Simulation summary

Task: estimate the HSE06 on r2SCAN geometries result for an In atom (bonded to 5 O; 3.14 Å from the defect) at an O vacancy holding one H (charge -1; as H on metal; the missing O was bonded to 1 In, 1 Ga and 1 Zn; nearest metals In at 1.7 Å, Zn at 1.8 Å, Ga at 2.3 Å, In at 3.7 Å and In at 4.2 Å) in amorphous InGaZnO4 with a low mass density of 4.75 g cm⁻³ (remark: such values missed their lab check, which had only other elements; a learned potential made the glass; metals trap two of the electrons, and in HSE06 such forms are almost never as stable as charge +1).
Answer: quadrupole coupling C_Q of ¹¹⁵In 149 MHz

Q: What does r2SCAN give for an In atom (bonded to 6 O; to 5 O without the defect; 2.70 Å from the defect) at interstitial H (charge -1; as a hydroxyl; nearest metals Ga at 2.4 Å, In at 2.5 Å, Ga at 2.6 Å, In at 2.6 Å and In at 2.7 Å) in amorphous indium gallium oxide with an atomic In:Ga ratio of 2:1 (remark: such values missed their lab check, which had only other elements; a learned potential made the glass; metals trap two of the electrons, and in HSE06 such forms are almost never as stable as charge +1)?
A: The quadrupole coupling C_Q of ¹¹⁵In is 204 MHz and the field-gradient asymmetry η is 0.69.

Task: estimate the LAK on r2SCAN geometries result for an In atom (bonded to 6 O; 3.42 Å from the defect) at interstitial H (charge -1; as a hydroxyl; nearest metals Ga at 2.5 Å, In at 2.6 Å, Ga at 2.8 Å, In at 3.2 Å and In at 3.3 Å) in amorphous indium gallium oxide with an atomic In:Ga ratio of 1:1 (remark: such values missed their lab check, which had only other elements; a learned potential made the glass; metals trap two of the electrons, and in HSE06 such forms are almost never as stable as charge +1).
Answer: quadrupole coupling C_Q of ¹¹⁵In 252 MHz

Task: estimate the HSE06 on r2SCAN geometries result for an In atom (bonded to 5 O; 2.84 Å from the defect) at an O vacancy holding one H (charge -1; as H on metal; the missing O was bonded to 2 In and 2 Zn; nearest metals In at 1.3 Å, In at 1.7 Å, In at 2.8 Å, Zn at 3.8 Å and Ga at 3.8 Å) in amorphous InGaZnO_x (In/Ga/Zn molar ratio 3/1/2) (remark: such values missed their lab check, which had only other elements; a learned potential made the glass; metals trap two of the electrons, and in HSE06 such forms are almost never as stable as charge +1).
Answer: quadrupole coupling C_Q of ¹¹⁵In 457 MHz

Q: What does HSE06 on r2SCAN geometries give for an In atom (bonded to 5 O; 3.22 Å from the defect) at interstitial H (charge -1; as a hydroxyl; nearest metals In at 2.6 Å, In at 2.6 Å, In at 2.8 Å, In at 2.9 Å and In at 3.0 Å) in amorphous-phase In2O3 (remark: such values missed their lab check, which had only other elements; a learned potential made the glass; it may ionize in a larger cell; metals trap two of the electrons, and in HSE06 such forms are almost never as stable as charge +1; includes a lasting rearrangement of the glass)?
A: The quadrupole coupling C_Q of ¹¹⁵In is 301 MHz.

Task: estimate the HSE06 on r2SCAN geometries result for an In atom (bonded to 5 O at 2.04 to 2.18 Å) in amorphous In-Zn oxide (In:Zn = 5:1) (defect-free, quenched sample 1) (remark: such values missed their lab check, which had only other elements; a learned potential made the glass).
Answer: quadrupole coupling C_Q of ¹¹⁵In -246 MHz

Q: What does r2SCAN give for an In atom (bonded to 6 O at 2.05 to 2.49 Å) in amorphous InGaZnO_x (In/Ga/Zn molar ratio 2/1/1) (melt-quench model no. 2, without defects) (remark: such values missed their lab check, which had only other elements; a learned potential made the glass)?
A: The quadrupole coupling C_Q of ¹¹⁵In is -112 MHz and the field-gradient asymmetry η is 0.85.

Q: What does LAK on r2SCAN geometries give for an In atom (bonded to 5 O; 3.73 Å from the defect) at interstitial H (charge -1; as H on metal; nearest metals Zn at 1.6 Å, In at 2.1 Å, In at 2.3 Å, Zn at 2.6 Å and Zn at 3.1 Å) in amorphous indium zinc oxide with an atomic In:Zn ratio of 1:1 (remark: such values missed their lab check, which had only other elements; a learned potential made the glass; usually not the lowest form at this charge; includes a lasting rearrangement of the glass)?
A: The quadrupole coupling C_Q of ¹¹⁵In is 215 MHz.

Task: estimate the HSE06 on r2SCAN geometries result for an In atom (neighbours O at 2.13, 2.21, 2.23, 2.26 and 2.31 Å; H at 1.82 Å; nearest metal In at 3.06 Å; 1.82 Å from the defect) at interstitial H (charge -1; as H on metal; nearest metals In at 1.8 Å, In at 2.1 Å, Ga at 3.3 Å, Zn at 3.4 Å and In at 3.6 Å) in amorphous In-Ga-Zn oxide (In:Ga:Zn = 2:2:1) (remark: such values missed their lab check, which had only other elements; a learned potential made the glass; usually not the lowest form at this charge).
Answer: quadrupole coupling C_Q of ¹¹⁵In -213 MHz and field-gradient asymmetry η 0.48

Q: What does r2SCAN give for an In atom (bonded to 5 O; 3.75 Å from the defect) at an O vacancy (charge 0; the missing O was bonded to 3 In and 1 Ga; nearest metals In at 1.4 Å, Ga at 2.1 Å, In at 2.3 Å, In at 2.6 Å and Zn at 3.3 Å) in amorphous In-Ga-Zn oxide (In:Ga:Zn = 3:2:1) (remark: such values missed their lab check, which had only other elements; a learned potential made the glass; it may ionize in a larger cell)?
A: The quadrupole coupling C_Q of ¹¹⁵In is -268 MHz and the field-gradient asymmetry η is 0.65.

Task: estimate the HSE06 on r2SCAN geometries result for an In atom (bonded to 6 O at 2.06 to 2.33 Å) (the higher in coupling of 2 such) in amorphous In-Ga-Zn oxide (In:Ga:Zn = 4:1:1) (defect-free, quenched sample 4) (remark: such values missed their lab check, which had only other elements; a learned potential made the glass).
Answer: quadrupole coupling C_Q of ¹¹⁵In 112 MHz

Q: What does HSE06 on r2SCAN geometries give for an In atom (bonded to 5 O; 3.79 Å from the defect) at interstitial H (charge +1; as a hydroxyl; nearest metals Ga at 2.4 Å, In at 2.5 Å, Ga at 2.5 Å, In at 2.6 Å and In at 3.3 Å) in amorphous In-Ga oxide (In:Ga = 3:1) (remark: such values missed their lab check, which had only other elements; a learned potential made the glass)?
A: The quadrupole coupling C_Q of ¹¹⁵In is -161 MHz.

Task: estimate the r2SCAN result for an In atom (with a share of the trapped electrons; neighbours O at 2.20, 2.21, 2.27, 2.30 and 2.32 Å; nearest metal Zn at 2.91 Å; 2.67 Å from the defect) at interstitial H (charge -1; as a hydroxyl; nearest metals Zn at 2.3 Å, Zn at 2.5 Å, In at 2.7 Å, In at 2.9 Å and In at 2.9 Å) in amorphous indium zinc oxide with an atomic In:Zn ratio of 2:1 (remark: such values missed their lab check, which had only other elements; a learned potential made the glass; it may ionize in a larger cell; metals trap two of the electrons, and in HSE06 such forms are almost never as stable as charge +1; includes a lasting rearrangement of the glass).
Answer: quadrupole coupling C_Q of ¹¹⁵In 142 MHz and field-gradient asymmetry η 0.58

Q: What does HSE06 on r2SCAN geometries give for an In atom (neighbours O at 2.12, 2.15, 2.16, 2.22, 2.38 and 2.63 Å; nearest metal Ga at 3.00 Å; 2.86 Å from the defect) at an O vacancy (charge +2; the missing O was bonded to 3 In; nearest metals In at 2.4 Å, In at 2.6 Å, In at 2.9 Å, In at 2.9 Å and Zn at 3.2 Å) in amorphous InGaZnO_x (In/Ga/Zn molar ratio 10/1/1) (remark: such values missed their lab check, which had only other elements; a learned potential made the glass; the sign means little, as η is near 1)?
A: The quadrupole coupling C_Q of ¹¹⁵In is -205 MHz and the field-gradient asymmetry η is 0.93.

Q: What does LAK on r2SCAN geometries give for an In atom (bonded to 4 O and 1 H; to 5 O without the defect; 1.86 Å from the defect) at an O vacancy holding one H (charge +1; as H on metal; the missing O was bonded to 1 In and 3 Zn; nearest metals Zn at 1.9 Å, In at 2.1 Å, Zn at 2.3 Å, Zn at 2.8 Å and Zn at 3.2 Å) in amorphous In-Zn oxide (In:Zn = 1:3) (remark: such values missed their lab check, which had only other elements; a learned potential made the glass)?
A: The quadrupole coupling C_Q of ¹¹⁵In is -274 MHz.

Task: estimate the r2SCAN result for an In atom (bonded to 6 O; 2.78 Å from the defect) at interstitial H (charge -1; as H on metal; nearest metals In at 1.8 Å, Ga at 1.9 Å, In at 2.8 Å, In at 3.0 Å and In at 3.2 Å) in amorphous InGaZnO_x (In/Ga/Zn molar ratio 3/1/1) (remark: such values missed their lab check, which had only other elements; a learned potential made the glass; usually not the lowest form at this charge).
Answer: quadrupole coupling C_Q of ¹¹⁵In -255 MHz and field-gradient asymmetry η 0.75